Computed values

PBEsol at r²SCAN's lattice gives C on N's site next to C on Si's site in β-Si3N4 (space group P63/m) (charge -3, C1 symmetry, local vibrational mode: the 2nd highest of 2 found about its light atoms, in a phonon gap) (remark: its lab check passed, but had no case like this; further local modes may be missing; may lie within the host's longitudinal optical band) a wave number within the harmonic approximation of 756 cm⁻¹.
HSE06-D3(BJ)//r²SCAN+rVV10 gives the reaction Ag* + Cl* + CH4(g) → Ag vacancy + Ag(CH3)(g) + HCl(g) at a top Ag atom (originally bonded to 4 Cl) on AgCl(100) (1.81 nm² cell) (remark: r2SCAN+rVV10 missed its lab check on which materials etch; the whole slab distorted, so it may not be the real surface) a ΔE_rxn per atom removed (overall reaction) of 4.43 eV.
LAK on r²SCAN geometries gives an O atom (bonded to 1 In, 1 Ga and 2 Zn; 3.64 Å from the defect) at interstitial H (charge +1; as a hydroxyl; nearest metals Ga at 2.3 Å, Zn at 2.4 Å, Ga at 2.5 Å, Ga at 2.9 Å and In at 3.3 Å) in amorphous In-Ga-Zn oxide (In:Ga:Zn = 2:1:2) (remark: such values missed their lab check; a learned potential made the glass; includes a lasting rearrangement of the glass) a ¹⁷O quadrupolar coupling constant C_Q of -1.48 MHz.
RPBE//rev-vdW-DF2 gives N adatom overlayer on Hf/N-terminated HfN(100) (slab area 1.03 × 10⁻¹⁴ cm² per cell) (remark: not checked against measurements; the program warned about an electronic state) a ΔEf per adsorbate at 1.0 nm^-2 vs. N2(g), mean of 0.61 eV.
HSE06 gives a fluorine substitutional in diamond (C) (charge -2, spin 1/2, about Cs symmetry, nucleus: C with 3 C at 1.46 to 1.48 Å, with the most spin) a principal ¹³C hyperfine coupling constant of smallest magnitude of 99.8 MHz, a ¹³C hyperfine tensor eigenvalue with the second-largest absolute value of 100 MHz, a largest-magnitude principal value of the ¹³C hyperfine tensor of 307 MHz and a core polarisation term of the ¹³C isotropic HFCC of -81.9 MHz.
rev-vdW-DF2 predicts that SiH3N(C(CH3)(NCH3))(CH3) adsorbed on Co/Si-terminated CoSi(100) (remark: some starts fell apart, so it may be short-lived) has an internal C-C bond length of the adsorbate of 1.50 Å, an intra-adsorbate N–Si bond length of 1.93 Å and a length of the longest Si-H bond within the adsorbed species of 1.81 Å.
ωB97X-D3(BJ) predicts that the saddle point for the gas-phase MoO2F2 + SiH4 → Mo(SiH3O)(OH)F2 addition (singlet pathway) has an interatomic distance R(H-Si) of the cleaving bond of 1.77 Å, a H-Si Mayer bond order (breaking bond) of 0.45, a length of the forming H–O bond of 1.27 Å, a Mayer bond index for the forming H-O bond of 0.42, a length of the forming Si–O bond of 1.99 Å and a Mayer bond index for the forming Si-O bond of 0.56.
r²SCAN on r²SCAN+rVV10 geometries predicts that the reaction Si-O + H2O → Si-OH + H-O of one molecule with one Si-O bond in CaMgSi2O6 with an amorphous structure (local environment of one typical 1.68 Å bond: 4 O around the attacked Si, 2 Si and 1 Ca around the leaving O, whose remaining bonds make 89° and 124° with that bond) (remark: barely checked against measurements; a learned potential made the glass; other bonds change too; probably about 0.2 eV too low, to judge by coupled cluster on molecules; the search is unsure in glasses with a metal; includes the molecule's move from another atom, where it may react more easily) has an Ea (from the molecule's lowest state next to the bond) of 1.01 eV.
r²SCAN+rVV10 gives one NH3 molecule in densified SiO2 glass (diffusion bottleneck of a single cell, in an Si11O11 ring, centered 2.13 Å from the closest atom of the guest-free glass, closest contact d(H–O) = 1.93 Å) (remark: the glass is a bond-switching model; a lower path may be missing) a jump length across the barrier of 3.0 Å, a Δr_max of the glass atoms (initial to final state of the jump) of 1.3 Å, an ETS − E(shallower site) for that single hop at coarser settings of 0.65 eV and an energy barrier for that single jump from its lower-energy side at coarser settings of 0.87 eV.
transition-state theory with Eckart tunneling on ωB97M-V//ωB97X-D3(BJ) predicts that the gas-phase insertion Zn(CH3)2 + SiF2 → Zn(SiF2CH3)(CH3) (remark: this method missed its lab check on rates; may be far slower at low pressure) has a log10 of the high-pressure-limit rate constant (cm³ molecule⁻¹ s⁻¹) at 100 °C of -15.7, a log10 of the high-pressure-limit rate constant (cm³ molecule⁻¹ s⁻¹) at 200 °C of -15.3, a log10 of the high-pressure-limit rate constant (cm³ molecule⁻¹ s⁻¹) at 300 °C of -15.1 and a log10 of the high-pressure-limit rate constant (cm³ molecule⁻¹ s⁻¹) at 400 °C of -14.8.
r2SCAN gives an O atom (bonded to 3 In and 1 Ga; 3.51 Å from the defect) at an O vacancy (charge +2; the missing O was bonded to 1 In and 2 Zn; nearest metals Zn at 2.2 Å, Zn at 2.3 Å, In at 2.4 Å, Zn at 3.1 Å and In at 3.1 Å) in amorphous multicomponent oxide with In, Ga and Zn cations in a mole ratio of 2:1:3 (remark: such values missed their lab check; a learned potential made the glass) a ¹⁷O quadrupolar coupling constant C_Q of -2.71 MHz and an electric-field-gradient (EFG) asymmetry η of 0.36.
transition-state theory on optB88-vdW//r²SCAN+rVV10 gives MoCl5 adsorbed on a full inhibitor layer of acetic acid (bound by AcOH + OH* → C2H3O2* + H2O; 4.5 per nm²) on hydroxylated monoclinic ZrO2 (-111) surface with a bridging OH density of 4.5 nm⁻² (1.33 nm² of surface per supercell) (remark: not checked against measurements; with estimated vibrations) an Arrhenius activation energy of molecular desorption at 400 °C of 0.72 eV, a log10 of the first-order rate constant for molecular desorption in s⁻¹ at 250 °C of 9.6, a log10 of the first-order rate constant for molecular desorption in s⁻¹ at 400 °C of 11.2 and a log10 of the first-order rate constant for molecular desorption in s⁻¹ at 550 °C of 12.1.
r²SCAN+rVV10 gives the reaction Si-C + HF → Si-F + H-C of one molecule with one Si-C bond in SiCO glass without hydrogen (carbon content 9 at.%, represented by Si42C10O64) (at one 1.98 Å bond picked for a low product, with the attacked Si bonded to 3 O and 1 C, and the leaving C to 4 Si at angles of 108°, 108° and 120° to the bond, with the molecule beside it, before it reacts) (remark: the glass is a bond-switching model) a Bader charge on the attacked Si atom of 3.09 e, a partial charge (Bader) on the leaving C of -2.77 e, a QTAIM charge of the molecule's F atom of -0.79 e and a QTAIM charge of the transferred H atom of 0.75 e.
rev-vdW-DF2 + harmonic transition-state theory predicts that C out-diffusion at the Ir(100) surface (1.7 C atoms/nm², from the most stable subsurface site within 2.15 Å of the surface to the most stable surface site) (remark: the real surface reconstructs, unlike this one) has a log10 k (k in s⁻¹) at 200 °C of 12.1, a log10 k (k in s⁻¹) at 300 °C of 12.2 and a log10 k (k in s⁻¹) at 400 °C of 12.4.
r²SCAN with semicore states predicts that an O atom (bonded to 1 In and 3 Zn at 1.89 to 2.22 Å) in amorphous multicomponent oxide with In, Ga and Zn cations in a mole ratio of 1:3:6 (non-defective cell, melt-quench realization 3) (remark: such values missed their lab check; a learned potential made the glass) has a ¹⁷O quadrupolar coupling constant C_Q of 1.88 MHz.
rev-vdW-DF2 gives HNMe2 adsorbed on TiN(111), with a full layer of O in the places of the next N, and H on one O in three (molecularly adsorbed at 1.08 per nm²) (remark: an idealized termination; at best metastable, as a reacted form is lower in r2SCAN+rVV10) a d_min(N_ads-H_surf) of 1.32 Å.
PBE0-D3(BJ)/SMD//B3LYP-D4 gives the aqueous cleavage of the Sn-O bond of Sn(OH)3-OIn(OH)2(H2O) (a cluster model of an oxide of In, Ga, Zn or Sn, such as IGZO or ITO) by H2O2 (keeping its O-O bond) (3 further explicit waters, etchant at 1 mol/L, a path on which the metal first binds the new group) (remark: this method missed its lab check; the metal has fewer neighbors than in many solids, so may react far more easily than its film; the metal may hold too few waters; ωB97M-V's barriers on metals are below measured ones; forms with a further bridge, which can be much lower, were left out) a Gibbs free energy barrier at 25 °C (largest rise from the reactants or any preceding minimum) of 40.5 kJ mol⁻¹ and a log10 of the reaction rate per bond in 1/s from the Eyring equation at 25 °C with 1 M etchant of 5.7.
DD-RSH-CAM gives an arsenic interstitial in sinoite (Si2ON2) (remark: a lower state may be missing; a further charge may be stable; this method missed its lab check) a highest stable charge state of 3 e and a lowest stable defect charge state of -3 e.
r²SCAN-D4//ωB97X-D3(BJ) predicts that an intermediate of the gas-phase ligand exchange MoF6 + AlI3 → MoF5I + AlFI2 (singlet, with both the old and the new bonds) (remark: not checked against measurements) has a H_rel (298 K, separated reactants as zero) of -36.2 kJ mol⁻¹.
rev-vdW-DF2 gives the Al(CH3)2Cl + RhF6 → Al(CH3)2ClF + RhF5 reaction with all species adsorbed on Al/Rh-terminated RhAl(110) (remark: this method puts whole depositions too far uphill) an energy of reaction with all species adsorbed separately of -3.69 eV.
r2SCAN predicts that ZrSb2 (space group No. 58) (r2SCAN-relaxed structure, c < a < b) has a resistivity–mean free path product for transport along a, constant-λ approximation of 135 ×10⁻¹⁶ Ω m², a resistivity–mean free path product for transport along b, constant-λ approximation of 55.3 ×10⁻¹⁶ Ω m², a ρ₀λ product along c (constant mean free path approximation) of 82.8 ×10⁻¹⁶ Ω m² and a ρ×λ figure of merit (constant mean free path, from the isotropic average of the conductivity tensor) of 79.8 ×10⁻¹⁶ Ω m².
LAK ΔSCF on r²SCAN geometries predicts that an In atom (with a share of the trapped electrons; neighbours O at 2.15, 2.23 and 2.29 Å; nearest metal Zn at 2.72 Å; 3.75 Å from the defect) at interstitial H (charge -1; as a hydroxyl; nearest metals Zn at 2.5 Å, In at 2.6 Å, In at 2.7 Å, In at 3.4 Å and In at 3.6 Å) in amorphous multicomponent oxide with In, Ga and Zn cations in a mole ratio of 10:1:1 (remark: not checked against measurements; a learned potential made the glass; it may ionize in a larger cell; metals trap two of the electrons, and in HSE06 such forms are almost never as stable as charge +1; includes a lasting rearrangement of the glass; without the cell's charged background, about 0.2 eV higher per unit of positive charge) has an In 3d core-level binding energy shift relative to the In average in the defect-free film of -0.48 eV.
HSE06 ΔSCF on r²SCAN+rVV10 geometries gives a surface Hf atom (bonded to 6 O, and to N of the adsorbate; 1.4 Å below the adsorbate-free surface's top heavy atom; one of 2 alike) beside intact adsorbed N2H4 on clean monoclinic HfO2(-111) slab (coverage 0.76 × 10¹⁴ cm⁻²) (remark: its lab check passed, but had no case like this; less sure for a transition metal in a compound) a Hf 4f7/2 core-level shift with respect to the substrate line of 0.11 eV.
r²SCAN+rVV10 gives antipolar orthorhombic Pbca ZrO2 with a calcium cation fraction of 3.12% and a compensating oxygen-vacancy concentration of 1.56% of O sites (lattice-matched to the polar phase's (001) plane under -1% biaxial strain, own minimum-energy orientation, cation disorder from a single Zr31CaO63 SQS) (remark: not checked against measurements) a smallest of the three pseudocubic lattice parameters of 5.014 Å, an intermediate pseudocubic lattice constant of 5.129 Å and a length of the longest pseudocubic cell edge of 5.220 Å.
a mean-field microkinetic model on RPBE//rev-vdW-DF2 (worse than guessing on published processes) predicts that thermal ALD of Rh on Rh(111) using sequential pulses of Rh(acac)3, NH3 and H2 (doses: 10 Pa for 2 s then 100 Pa for 10 s then 100 Pa for 10 s, with 5 s purges, acac: acetylacetonate) (remark: this model missed its lab check; the model has no sink for the precursor's carbon, so any that stays limits growth; no growth of Rh; that may be false, as this functional puts deposition too far uphill) has a net areal density of Rh atoms added per cycle at 100 °C of 0.00 atoms/nm², a net areal density of Rh atoms added per cycle at 200 °C of 0.00 atoms/nm², a net areal density of Rh atoms added per cycle at 300 °C of 0.00 atoms/nm² and a net areal density of Rh atoms added per cycle at 400 °C of 0.00 atoms/nm².
PBEsol on rescaled r²SCAN geometries gives a free-standing [110] nanowire (d = 0.82 nm) of MoSi2 (space group No. 139) (Mo6Si12 per period, 18 atoms in total) (remark: not checked against measurements) an energy per atom relative to the bulk crystal at 0 K of 0.957 eV atom⁻¹ and an effective surface energy γ_eff at 0 K (excess energy per nominal area) of 2.37 J/m².
binary-encounter-Bethe (BEB) theory on Hartree-Fock orbitals with an ωB97M-V threshold gives gaseous SiMe2F(NHSiMe3) (name: fluorodimethyl(trimethylsilylamino)silane) (remark: not checked against measurements) a total EI cross section (10 eV) of 0.0890 Å², a total EI cross section (12 eV) of 0.413 Å², a total EI cross section (15 eV) of 1.85 Å², a total EI cross section (20 eV) of 6.91 Å², a total EI cross section (30 eV) of 14.6 Å² and a total EI cross section (50 eV) of 21.2 Å².
r²SCAN+rVV10//rev-vdW-DF2 predicts that ScCp2 adsorbed on Al/Sc-terminated Al3Sc(111) (remark: the same calculation in rev-vdW-DF2 missed its lab check) has a formation energy (reference species: Sc(s), CH4(g), H2(g)) of 9.23 eV.
transition-state theory on rev-vdW-DF2//r²SCAN+rVV10 gives the reaction O-H* + hexyne → O-(hexyne·H)* (hexyne = 3-hexyne) on amorphous Al2O3 film surface with an areal OH density of 7.2/nm² (in-plane cell area 1.11 nm², pressure of the gas 10 Pa) (remark: this method missed its lab check on sticking probabilities; a lower path may exist; includes a surface proton's move; one patch of a glass that a learned potential made; the slab has a lower form) a kB T² d ln k/dT for the reaction from the adsorbed state at 250 °C of 1.45 eV, a base-10 logarithm of the unimolecular rate constant from the adsorbed state in s⁻¹ at 250 °C of -2.9, a log10 kr (reverse reaction, kr in s⁻¹) at 250 °C of 0.6 and a log10 of the one-way (forward) rate per site in s⁻¹ at 250 °C, with no reverse reaction of -9.8.
r²SCAN+rVV10 gives the reaction B-N + H2 → B-H + H-N of one molecule with one B-N bond in sp²-bonded a-BN (in the product state for one representative 1.45 Å B–N bond, attacked B initially coordinated by 3 N, leaving N by 3 B at 116° and 130° to that bond) (remark: the glass is a bond-switching model; the attacked bond doesn't fully break) a distance between the attacked B and the leaving N of 1.75 Å, a B–H attack distance (target atom to the attacking atom of the molecule) of 1.19 Å, a H···H distance (attacking atom of the molecule to transferred atom) of 2.76 Å and a distance of the transferred hydrogen atom from the leaving nitrogen atom of 1.03 Å.
rev-vdW-DF2 predicts that CCHC adsorbed on the Ru(10-11) surface (remark: this method missed its lab check) has a formation energy referenced to gas-phase CH4 and H2 of 2.81 eV.
LDA gives monoclinic (P21/c) Hf0.5Zr0.5O2 with La on 3.12% of the cation sites and Ta on 3.12% of the cation sites (stress-free, one quasi-random Hf15Zr15LaTaO64 cell) (remark: not checked against measurements) a mean optical dielectric constant of 5.18.